Simulation summary

F-43m BP with [Be_B] = 2.7×10²¹ cm⁻³ (6.25% of B sites), periodic charge-neutral doping, pristine r2SCAN lattice constants, SOC not included by LAK on r2SCAN geometries (remark: not checked against measurements) -> impurity scattering potential for holes (rms matrix element times cell volume) at q = 0.98 Å⁻¹ and 0.48 eV from the valence band edge 84 eV Å³
bulk AlSb (F-43m) in which 1.56% of the aluminum sites are occupied by zinc (impurity density 2.7×10²⁰ cm⁻³), periodic doping, neutral charge state, lattice vectors held at pristine r2SCAN+rVV10 values, SOC off by TASK on r2SCAN geometries (remark: not checked against measurements) -> impurity scattering potential for holes (rms matrix element times cell volume) at q = 0.44 Å⁻¹ and 0.16 eV from the valence band edge 57 eV Å³
bulk InSb (F-43m) in which 3.12% of the antimony sites are occupied by carbon (impurity density 4.5×10²⁰ cm⁻³), periodic doping, neutral charge state, lattice vectors held at pristine r2SCAN+rVV10 values, SOC off by LAK on r2SCAN geometries (remark: not checked against measurements) -> impurity scattering potential for holes (rms matrix element times cell volume) at q = 0.48 Å⁻¹ and 0.25 eV from the valence band edge 90 eV Å³
bulk GaP (F-43m) in which 3.12% of the gallium sites are occupied by beryllium (impurity density 7.7×10²⁰ cm⁻³), periodic charge-neutral doping, pristine r2SCAN lattice constants, SOC not included by TASK on r2SCAN geometries (remark: not checked against measurements) -> impurity scattering potential for holes (rms matrix element times cell volume) at q = 0.58 Å⁻¹ and 0.27 eV from the valence band edge 23 eV Å³